Computed values

formula  space group  system  theory  remark  result
amorphous In-Ga oxide (In:Ga = 1:1)  -  In atom (bonded to 5 O and 1 H; to 6 O without the defect; 2.01 Å from the defect) at an O vacancy holding one H (charge +1; as H on metal; the missing O was bonded to 1 In and 2 Ga; nearest metals Ga at 1.7 Å, In at 2.2 Å, Ga at 2.8 Å, In at 3.4 Å and Ga at 3.6 Å)  DFT (r2SCAN)  not checked against measurements; a learned potential made the glass; includes a lasting rearrangement of the glass; without the cell's charged background, about 0.2 eV higher per unit of positive charge; with the core hole its sign may differ  In 1s binding energy shift in the initial-state approximation, relative to the In mean in the pristine film 0.23 eV; initial-state In 1s core-level binding energy shift relative to the same atom in the defect-free structure 0.54 eV
antipolar orthorhombic (Pbca) Hf0.5Zr0.5O2 with Y on 18.8% of the cation sites and compensating vacancies on 4.69% of the O sites  -  stress-free, one quasi-random Hf13Zr13Y6O61 cell  DFT (LDA)  the antipolar phase is strongly distorted; a more distorted form of the stress-free antipolar phase is lower  short lattice constant of the pseudocubic cell 5.052 angstrom; median of the three pseudocubic lattice parameters 5.093 angstrom; longest pseudocubic lattice parameter 5.165 angstrom
gas-phase oxidative addition Ir(C2H4)Cp + H2O → IrH(C2H4)Cp(OH)  -  -  transition-state theory with Eckart tunneling on r2SCAN-D4//ωB97X-D3(BJ)  the same calculation in ωB97M-V missed its lab check on rates; may be far slower at low pressure  base-10 logarithm of the limiting high-pressure rate constant k_∞ in cm³ molecule⁻¹ s⁻¹ at 100 °C -12.4; base-10 logarithm of the limiting high-pressure rate constant k_∞ in cm³ molecule⁻¹ s⁻¹ at 200 °C -12.6; base-10 logarithm of the limiting high-pressure rate constant k_∞ in cm³ molecule⁻¹ s⁻¹ at 300 °C -12.7; base-10 logarithm of the limiting high-pressure rate constant k_∞ in cm³ molecule⁻¹ s⁻¹ at 400 °C -12.8
an N vacancy near the interface of Al2O3 on GaN(0001)  -  4.1 Å into the GaN from interface 1, the Ga face, (0001), of GaN against Al2O3, at a site bonded to 4 Ga  hybrid DFT (HSE06)  one site in one model; a metastable level; this method missed its lab check  ε_vert(+2→+1) − E_VBM(GaN) 1.41 eV; relaxation energy after the vertical transition from charge +2 to +1 0.96 eV; ε_vert(+1→+2) − E_VBM(GaN) -0.43 eV; relaxation energy after the vertical transition from charge +1 to +2 0.88 eV; mass-weighted displacement ΔQ between charge states +2 and +1 3.8 amu^½ Å
α-quartz SiO₂(0001) with a geminal silanol density of 9.7 nm⁻²  -  etch step (*O)2SiF2 + PF5(g) → (*O)SiF3 + *OPF4 (PF5 breaking the Si-O back bond), 1.44 nm² surface cell  r2SCAN+rVV10  -  ZPE correction to E_a (adsorbed state → TS) 0.02 eV; ΔZPE (separated reactants → TS) 0.03 eV; zero-point energy correction to the adsorption energy prior to reaction 0.02 eV; ΔZPE_rxn (separated reactants → product) 0.04 eV
the reaction BH2OC(CH3)(CHC(CH3)(O))* → BHOC(CH3)(CHC(CH3)(O))* + H* on Mo(111)  -  -  harmonic transition-state theory on RPBE//rev-vdW-DF2  -  log10 of the forward rate coefficient in s⁻¹ at 200 °C 13.0; log10 of the forward rate coefficient in s⁻¹ at 300 °C 13.1; log10 of the forward rate coefficient in s⁻¹ at 400 °C 13.1; log₁₀(k_−1/s⁻¹), reverse step, per site with θ = 1 for each reacting adsorbate, T = 300 °C 8.2; log10 of the reaction probability per incident gas molecule at 300 °C 0.0
the reaction CHCHCHCHCH* + O* → CHCHCHCHC* + OH* on W(110)  -  -  harmonic transition-state theory on rev-vdW-DF2  this method missed its lab check on barriers  log₁₀(k_1/s⁻¹), forward step, per site with θ = 1 for each adsorbed reactant, T = 200 °C 1.1; log₁₀(k_1/s⁻¹), forward step, per site with θ = 1 for each adsorbed reactant, T = 300 °C 3.2; log₁₀(k_1/s⁻¹), forward step, per site with θ = 1 for each adsorbed reactant, T = 400 °C 4.7; log₁₀(k_−1/s⁻¹), reverse step, per site with θ = 1 for each reacting adsorbate, T = 300 °C 9.5
(N₂)_i in amorphous In–Ga–Zn–O (In:Ga:Zn = 1:3:2)  -  vs. gas-phase N₂, Fermi level set to the CB edge, site by a void, relaxed structure for q = 0: N₂ molecule, zero metal coordination on each N  hybrid DFT (HSE06)  a learned potential made the glass; not checked against measurements; without dispersion; one site in one model  E_f (q = 0) 1.21 eV
amorphous InGaZnO₄  -  In atom (neighbours O at 2.06, 2.07, 2.11 and 2.64 Å; nearest metal Ga at 3.28 Å; 1.91 Å from the defect) with the most spin in its sphere at an O vacancy (charge +1; the missing O was bonded to 2 In and 1 Ga; nearest metals In at 1.9 Å, In at 2.0 Å, Ga at 2.6 Å, Ga at 2.7 Å and In at 3.5 Å)  HSE06 on r2SCAN geometries  not checked against measurements; a learned potential made the glass; this method's Ga and In couplings were 30 to 70% too small in two measured radicals; the isotropic part lacks core polarization  ¹¹⁵In hyperfine tensor average (A_xx + A_yy + A_zz)/3 2913 MHz; smallest-magnitude eigenvalue of the In-115 hyperfine matrix 2837 MHz; ¹¹⁵In hyperfine coupling tensor principal component (intermediate in magnitude) 2838 MHz; principal value of A(¹¹⁵In) with the largest magnitude 3064 MHz
wurtzite GaN  P63mc  interstitial Na  hybrid DFT (HSE06)  a lower state may be missing; this method missed its lab check  highest stable defect charge state 1 e; lowest stable net charge 0.00 e
MoSi₂  #139  C11b, triaxial tension, σ_1 = σ_2 = σ_3  RPBE  not checked against measurements  theoretical isotropic tensile strength σ_th (first peak in true stress) 29.7 GPa; mean linear engineering strain at peak stress 12 %
Pca2_1 HfO₂ (001) slab in vacuum (6 cation layers)  -  polar axis c, 1×2 cell, with 2 × (OH⁻ added on the positive face and H⁺ added on the negative face), doped with 1 Al for Hf and 1 interstitial H per 52 Å² cell, dopants in the outermost cation layer at the polarization's negative face  r2SCAN+rVV10  this method missed its lab check  E(Al in the given layer) − E(Al at the film center) -1.627 eV per Al
cyclo[C(CH(CH₂)₂)CCHC(CH₃)(O)CCH](ads) → cyclo[C(CH(CH)(CH₂))CCHC(CH₃)(O)CCH](ads) + H(ads) on Ru(10-15)  -  -  r2SCAN+rVV10//rev-vdW-DF2  the same calculation in rev-vdW-DF2 missed its lab check  activation barrier relative to the adsorbed reactant 0.50 eV
exchange reaction ZrCl₄(g) + Al(CH₃)₃(g) → Zr(CH₃)Cl₃(g) + Al(CH₃)₂Cl(g)  -  -  collision-limit rate theory on PBE0-D3(BJ)//ωB97X-D3(BJ)  not checked against measurements; no saddle was found, and the real rate may be far lower; a second search found a slower path, over a saddle  log10 rate constant (upper bound, cm3 molecule-1 s-1, 100 °C, high-P limit) -10.3; log10 rate constant (upper bound, cm3 molecule-1 s-1, 200 °C, high-P limit) -9.9; log10 rate constant (upper bound, cm3 molecule-1 s-1, 300 °C, high-P limit) -9.7; log10 rate constant (upper bound, cm3 molecule-1 s-1, 400 °C, high-P limit) -9.6
gaseous ZrH3(SH)  -  name: trihydrido(sulfanyl)zirconium  ωB97X-D3(BJ)  -  net Hirshfeld charge on the Zr atom 0.65 e; Hirshfeld charge q per single-atom H ligand on the central Zr -0.18 e; sum of Hirshfeld atomic charges over the SH fragment -0.11 e
gaseous WCl5(NH2)  -  name: amidopentachlorotungsten  ωB97X-D3(BJ)  -  net Hirshfeld charge on the W atom 0.59 e; min. signed Hirshfeld charge on one Cl atom -0.14 e; most positive chlorine Hirshfeld atomic charge -0.09 e; Hirshfeld charge of the amido ligand 0.03 e
two-atom system of uncharged Li and Zn in free space  -  pair potential normalized to the Coulomb repulsion of the bare nuclei, lowest electronic state obtained  scalar-relativistic r2SCAN  not checked against measurements  screening function at an interatomic distance of 0.7 Å 0.0389; screening function at an interatomic distance of 0.8 Å 0.0273; screening function at an interatomic distance of 0.9 Å 0.0197; screening function at an interatomic distance of 1 Å 0.0146; screening function at an interatomic distance of 1.1 Å 0.0112; screening function at an interatomic distance of 1.2 Å 0.00872
reaction Cu(acac)2* → Cu(CH3C(O)CHC(CH2)O)(acac)* + H* on Al-terminated θ-CuAl2(001) precovered with 15.9 Al per nm²  -  1.83 nm² cell, acac: acetylacetonate  rev-vdW-DF2  -  stretched C-H bond length in the TS geometry (bond breaking) 1.66 angstrom; magnitude of the TS imaginary frequency with the slab atoms held fixed 1096 cm-1; net Bader charge of the adsorbate at the transition state -3.44 e; ZPE correction to E_a,fwd -0.19 eV
wurtzite Al0.67Sc0.33N with Y on 8.33% of the cation sites  -  (0001) film at -1% biaxial strain, one quasi-random Al28Sc16Y4N48 cell, uniform polarization reversal through the layered hexagonal structure  r2SCAN+rVV10  -  half of the polarisation reversal 2P_s along the c-axis 108.4 μC/cm²; average anion displacement during polarization switching, measured against the cations 1.081 angstrom; average effective charge carried by an anion during switching -2.99 e
a-Al₂O₃ (7.2 OH/nm²)  -  reaction O-H* + Ru(EtCp)2 → O-Ru(EtCp)* + EtCpH (Ru(EtCp)2 = bis(ethylcyclopentadienyl)ruthenium) at a full inhibitor layer of acetylacetone (enol) (bound by Hacac + OH* → C5H7O2* + H2O; 3.6 per nm²), lateral cell area 1.11 nm², under 10 Pa of gas  transition-state theory on optB88-vdW//r2SCAN+rVV10  not checked against measurements; crowded by its periodic images; from a constrained structure, not a true saddle; one patch of a glass that a learned potential made; the slab has a lower form; with estimated vibrations  log10 of the forward rate constant from the adsorbed state (s⁻¹) at 250 °C -31.1
interstitial O in amorphous In-Ga-Zn-O with an In:Ga:Zn atomic ratio of 3:1:1  -  at a site where it rests at charge 0 as a peroxide ion, with O bonded to Zn at 2.01 Å, Zn at 2.01 Å, Zn at 2.09 Å, and O bonded to Zn at 1.95 Å, In at 2.42 Å, Zn at 2.46 Å  HISS  a learned potential made the glass; not checked against measurements, and a related check on crystals missed; one site in one model  transition level (0/2-) below E_c 1.09 eV; transition level (0/2-) above E_v 2.22 eV
Σ21 (111) twist grain boundary in fcc Cu  -  -  DFT (r2SCAN)  -  distance from the center of the largest interstitial hole to the nearest nucleus 1.79 angstrom
Ni₂Al₃  #164  randomly located nickel vacancy defects (V_Ni), concentration 15% on the nickel sublattice, 6.0 per 100 sites overall  DFT-PBEsol  -  shortest Ni–Ni distance 2.64 angstrom; smallest separation between any nickel atom and its nearest aluminum neighbour 2.36 angstrom; shortest Al–Al distance 2.64 angstrom
bare cubic TaN(100)  -  recoil ejection of N from the surface, N knocked outward at 0° to the surface normal, no atom higher, 5 N-Ta bonds to the substrate, 0.77 nm² supercell at 0 K  r2SCAN+rVV10 on r2SCAN geometries  not checked against measurements; r2SCAN probably overstates the slab's magnetism  energy to remove a neutral N atom to infinity without relaxation 7.56 eV